DFT results

Calculations on the exit-channel complex of the gas-phase Rh(CH2CHCH2)3 + SiHCl3 → Rh(CH2CHCH2)2(SiCl3) + CH3CHCH2 silylation (singlet state) with PBE0-D3(BJ)//ωB97X-D3(BJ) (remark: not checked against measurements) yield an enthalpy at 298 K with respect to the infinitely separated reactants of -128.9 kJ mol⁻¹. With ωB97M-V//ωB97X-D3(BJ), we obtain for the product complex of the gas-phase silylation WBr5 + SiH4 → W(SiH3)Br4 + HBr (doublet) (remark: not checked against measurements; strong spin-orbit coupling is left out) an enthalpy at 298 K with respect to the infinitely separated reactants of 39.6 kJ mol⁻¹. Calculations on the prereaction adduct in the vapor-phase silylation CoCl2 + SiH4 → Co(SiH3)Cl + HCl (quartet state) with PW6B95-D3(BJ)//ωB97X-D3(BJ) (remark: not checked against measurements) yield an enthalpy at 298 K with respect to the infinitely separated reactants of -28.1 kJ mol⁻¹. With ωB97M-V//ωB97X-D3(BJ), we obtain for the reactant complex of the gas-phase reaction HfCpCl3 + Si(OH)(OSiH3)3 → HfCp(OH)Cl2 + SiCl(OSiH3)3 (singlet; second reactant: a molecular model of a lone silanol; surface modeled: silica) (remark: not checked against measurements) an enthalpy at 298 K with respect to the infinitely separated reactants of -65.9 kJ mol⁻¹. Calculations on the reactant complex of the gas-phase ligand exchange SiH3N(CH3)2 + AlH3 → SiH4 + AlH2(N(CH3)2) (singlet state) with r2SCAN-D4//ωB97X-D3(BJ) (remark: not checked against measurements) yield an enthalpy at 298 K with respect to the infinitely separated reactants of -115.8 kJ mol⁻¹. Calculations on an intermediate of the gas-phase ligand exchange Ir(CH2CHCH2)(CO)3 + AlH3 → IrH(CO)3 + AlH2(CH2CHCH2) (singlet, with both the old and the new bonds, off the path) with PW6B95-D3(BJ)//ωB97X-D3(BJ) (remark: not checked against measurements) yield an enthalpy at 298 K with respect to the infinitely separated reactants of -95.2 kJ mol⁻¹. With PW6B95-D3(BJ)//ωB97X-D3(BJ), we obtain for the product complex of the gas-phase ligand exchange Ru(C2H5)Cp(CO)2 + AlI3 → RuCpI(CO)2 + Al(C2H5)I2 (singlet state) (remark: not checked against measurements) an enthalpy at 298 K with respect to the infinitely separated reactants of -109.2 kJ mol⁻¹. Calculations on the prereaction adduct in the vapor-phase silylation RuF5 + Si2H6 → Ru(SiH3)F4 + SiH3F (quartet state) with PW6B95-D3(BJ)//ωB97X-D3(BJ) (remark: not checked against measurements) yield an enthalpy at 298 K with respect to the infinitely separated reactants of -84.0 kJ mol⁻¹. Calculations on the reactant complex of the gas-phase oxidative addition Ir(acac)(CO) + H2O → IrH(acac)(OH)(CO) (singlet; acac: acetylacetonate) with r2SCAN-D4//ωB97X-D3(BJ) (remark: not checked against measurements) yield an enthalpy at 298 K with respect to the infinitely separated reactants of -125.3 kJ mol⁻¹. With ωB97M-V//ωB97X-D3(BJ), we obtain for the product complex of the gas-phase ligand exchange Cu(Me-amd) + Si2H6 → CuH + CH3NC(CH3)N(CH3)SiH2SiH3 (singlet; Me-amd: N,N'-dimethylacetamidinate) (remark: not checked against measurements) an enthalpy at 298 K with respect to the infinitely separated reactants of -141.1 kJ mol⁻¹. Calculations on the product complex of the gas-phase protolysis Ir(EtCp)(chd) + HI → Ir(chd)I + EtCpH (singlet; EtCpH: 1-ethylcyclopentadiene, chd: 1,3-cyclohexadiene) with ωB97M-V//ωB97X-D3(BJ) (remark: not checked against measurements) yield an enthalpy at 298 K with respect to the infinitely separated reactants of -56.8 kJ mol⁻¹. Calculations on the reactant complex of the gas-phase reaction Ru(EtCp)2 + C6H5OH → Ru(OC6H5)(EtCp) + EtCpH (singlet; second reactant: a molecular model of a phenolic hydroxyl; surface modeled: an oxidised carbon mask, or a resist; EtCpH: 1-ethylcyclopentadiene) with ωB97M-V//ωB97X-D3(BJ) (remark: not checked against measurements) yield an enthalpy at 298 K with respect to the infinitely separated reactants of -33.8 kJ mol⁻¹. With ωB97M-V//ωB97X-D3(BJ), we obtain for the IrF5···SiCl3F product complex formed by gas-phase abstraction from IrF6 by SiCl3 (spin multiplicity 3) (remark: not checked against measurements; strong spin-orbit coupling is left out) an enthalpy at 298 K with respect to the infinitely separated reactants of -442.9 kJ mol⁻¹. With r2SCAN-D4//ωB97X-D3(BJ), we obtain for the reactant complex of the gas-phase ligand exchange Rh(CH2CHCH2)3 + Al(CH3)2Cl → Rh(CH2CHCH2)2Cl + Al(CH2CHCH2)(CH3)2 (singlet) (remark: not checked against measurements) an enthalpy at 298 K with respect to the infinitely separated reactants of -44.5 kJ mol⁻¹. Calculations on the prereaction adduct in the vapor-phase silylation ScCl3 + SiH2Cl2 → Sc(SiHCl2)Cl2 + HCl (singlet state) with r2SCAN-D4//ωB97X-D3(BJ) (remark: not checked against measurements) yield an enthalpy at 298 K with respect to the infinitely separated reactants of -65.0 kJ mol⁻¹. With PW6B95-D3(BJ)//ωB97X-D3(BJ), we obtain for the reactant complex of the gas-phase reaction MoH2Cp2 + Si(OH)(OSiH3)3 → MoHCp2(OH) + SiH(OSiH3)3 (singlet; second reactant: a molecular model of a lone silanol; surface modeled: silica) (remark: not checked against measurements) an enthalpy at 298 K with respect to the infinitely separated reactants of -51.4 kJ mol⁻¹. Calculations on the product complex of the gas-phase silylation Ru(Me-amd)2(CO)2 + SiH4 → Ru(Me-amd)(SiH3)(CO)2 + HMe-amd (singlet; HMe-amd: N,N'-dimethylacetamidine, Me-amd: N,N'-dimethylacetamidinate) with PBE0-D3(BJ)//ωB97X-D3(BJ) (remark: not checked against measurements) yield an enthalpy at 298 K with respect to the infinitely separated reactants of -100.9 kJ mol⁻¹. Calculations on the pre-reactive complex for the protonolysis reaction ScCl3 + HI → ScCl2I + HCl in the gas phase (singlet state) with ωB97M-V//ωB97X-D3(BJ) (remark: not checked against measurements) yield an enthalpy at 298 K with respect to the infinitely separated reactants of -53.6 kJ mol⁻¹. Calculations on the reactant-complex minimum on the gas-phase potential energy surface for the oxidative addition RhCl3 + NH3 → RhH(NH2)Cl3 (singlet state) with PBE0-D3(BJ)//ωB97X-D3(BJ) (remark: not checked against measurements; a ground state's spin is unsure) yield an enthalpy at 298 K with respect to the infinitely separated reactants of -145.6 kJ mol⁻¹. With ωB97M-V//ωB97X-D3(BJ), we obtain for the reactant-complex minimum on the gas-phase potential energy surface for the oxidative addition IrCl(CO)2 + NH3 → IrH(NH2)Cl(CO)2 (singlet state) (remark: not checked against measurements) an enthalpy at 298 K with respect to the infinitely separated reactants of -164.8 kJ mol⁻¹. Calculations on an intermediate of the gas-phase ligand exchange BCl3 + AlI3 → BCl2I + AlClI2 (singlet, with both the old and the new bonds) with PW6B95-D3(BJ)//ωB97X-D3(BJ) (remark: not checked against measurements) yield an enthalpy at 298 K with respect to the infinitely separated reactants of -15.9 kJ mol⁻¹. With PW6B95-D3(BJ)//ωB97X-D3(BJ), we obtain for the pre-reaction adduct of MoO2Br2 and Si(NH2)(OSiH3)3 on the gas-phase pathway to MoO(NHSi(OSiH3)3)(OH)Br2 (singlet; second reactant: a molecular model of an amino group on oxide; surface modeled: silicon oxynitride) (remark: not checked against measurements) an enthalpy at 298 K with respect to the infinitely separated reactants of -88.8 kJ mol⁻¹. With PBE0-D3(BJ)//ωB97X-D3(BJ), we obtain for the pre-reaction complex of the gas-phase ligand exchange AlH(CH3)2 + Al(C2H5)3 → Al(C2H5)(CH3)2 + AlH(C2H5)2 (singlet state) (remark: not checked against measurements) an enthalpy at 298 K with respect to the infinitely separated reactants of -99.6 kJ mol⁻¹. Calculations on an intermediate in the gas-phase ligand-exchange reaction TaI5 + BH3 → TaHI4 + BH2I (S = 0, new bonds formed and old bonds not yet broken) with PW6B95-D3(BJ)//ωB97X-D3(BJ) (remark: not checked against measurements) yield an enthalpy at 298 K with respect to the infinitely separated reactants of -92.3 kJ mol⁻¹. Calculations on the pre-reactive complex for the protonolysis reaction MoOF4 + N2H4 → MoO(NH2NH)F3 + HF in the gas phase (singlet state) with PW6B95-D3(BJ)//ωB97X-D3(BJ) (remark: not checked against measurements) yield an enthalpy at 298 K with respect to the infinitely separated reactants of -93.2 kJ mol⁻¹. Calculations on the gas-phase encounter complex of MoO2Br2 and HOSiH2OSiH2OH leading to MoO2(OSiH2OSiH2OH)Br and HBr (singlet; path: proton relay through the neighboring OH; second reactant: a molecular model of a pair of neighbouring silanols; surface modeled: silica) with r2SCAN-D4//ωB97X-D3(BJ) (remark: not checked against measurements) yield an enthalpy at 298 K with respect to the infinitely separated reactants of -57.4 kJ mol⁻¹. With PW6B95-D3(BJ)//ωB97X-D3(BJ), we obtain for the HN(CH3)2···cyclo[OSiH2OSiH2] reactant complex leading to CH3N(CH3)SiH2OSiH2OH in the gas phase (singlet; second reactant: a molecular model of a siloxane ring of two Si; surface modeled: silica) (remark: not checked against measurements) an enthalpy at 298 K with respect to the infinitely separated reactants of -63.7 kJ mol⁻¹. With PBE0-D3(BJ)//ωB97X-D3(BJ), we obtain for the reactant complex of the gas-phase reaction Al(CH3CH(CH3)O)(CH3)2 + SiH(NH2)3 → AlH(CH3)2 + Si(NH2)3(OCH(CH3)2) (singlet; second reactant: a molecular model of a hydride on nitride; surface modeled: silicon nitride) (remark: not checked against measurements) an enthalpy at 298 K with respect to the infinitely separated reactants of -111.5 kJ mol⁻¹. Calculations on the pre-reactive complex for the protonolysis reaction MoF5 + HI → MoF4I + HF in the gas phase (doublet spin state) with r2SCAN-D4//ωB97X-D3(BJ) (remark: not checked against measurements) yield an enthalpy at 298 K with respect to the infinitely separated reactants of -24.0 kJ mol⁻¹. Calculations on the product complex of the gas-phase ligand exchange Pt(acac)2 + BH3 → PtH(acac) + BH2OC(CH3)(CHC(CH3)(O)) (singlet; acac: acetylacetonate) with PW6B95-D3(BJ)//ωB97X-D3(BJ) (remark: not checked against measurements; a run didn't converge) yield an enthalpy at 298 K with respect to the infinitely separated reactants of -159.2 kJ mol⁻¹. With r2SCAN-D4//ωB97X-D3(BJ), we obtain for the reactant complex of the gas-phase oxidative addition Ir(MeCp) + H2O → IrH(MeCp)(OH) (spin multiplicity 3) (remark: not checked against measurements; strong spin-orbit coupling is left out) an enthalpy at 298 K with respect to the infinitely separated reactants of -90.1 kJ mol⁻¹. With PBE0-D3(BJ)//ωB97X-D3(BJ), we obtain for the product complex of the gas-phase ligand exchange Rh(C2H4)2(acac) + Al(CH3)3 → Rh(C2H4)2(CH3) + Al(acac)(CH3)2 (singlet; acac: acetylacetonate) (remark: not checked against measurements) an enthalpy at 298 K with respect to the infinitely separated reactants of -143.7 kJ mol⁻¹.